Calculated properties

With GAM, we obtain for MgZnV$_2$O$_6$ [Amm2, No. 38] (magnetic configuration: parallel) a calculated band-gap energy of 1.0 eV.
Calculations on ZrAu$_6$Al [P4/mmm, No. 123] with GGA-PBEsol (remark: without LO-TO splitting) yield a maximum zone-center phonon frequency (no LO-TO splitting) of 192 cm^-1.
With r²SCAN, we obtain for In5Ga2P6As [R3m] an average electron effective mass of 0.09 m₀.
Calculations on GdCuSTe [R-3m] (-1% uniaxial strain along [0001]) with GGA-PBEsol yield a unit cell dimension a of 4.393 Å, a cell parameter along the c axis of 33.01 Å, a volumetric mass density of 6.871 g cm⁻³, a mean NN distance of 2.643 Å, a minimum distance from S to its nearest neighbors of 2.663 Å and a longest center-to-vertex distance in the S coordination polyhedron of 2.796 Å.
Calculations on MgZrO3 [R-3c] with RPA@r²SCAN yield a formation enthalpy of -3.3 eV/atom.
Calculations on K2BaTa2O7 [I4/mmm] (on the lattice of K2SrTa2O7) with r²SCAN yield a direction-averaged hole mass m$_h$ (harmonic mean) of 1.598 m₀.
Calculations on Mg$_2$TiSiN$_4$ [Pm, No. 6] with r²SCAN yield an energy difference ΔE with respect to the Pmn21 ordered configuration of 27.69 meV/atom.
With HSE, we obtain for K$_4$Au$_4$SnPb [C2, No. 5] (remark: doubtful: it includes the strain energy of another functional's geometry) a formation enthalpy of -0.3 eV/atom.
With r²SCAN+rVV10, we obtain for Nb4Li3 [P6/mmm] a calculated band-gap energy of 0.0 eV.
With PET-OMAD-S (machine-learned potential), we obtain for Mg$_2$Sc$_6$O [Fm$\bar{3}$m, No. 225] a volume of 20 Å3/atom.
With PET-OMat-S (machine-learned potential), we obtain for CaLaIrCo [Amm2, No. 38] an incompressibility of 54 GPa.
Calculations on Rb$_2$LiNF$_6$ [Fm$\bar{3}$m, No. 225] with GGA-PBEsol yield a calculated lowest direct band-gap energy E$_{dir}$ of 2.996 eV.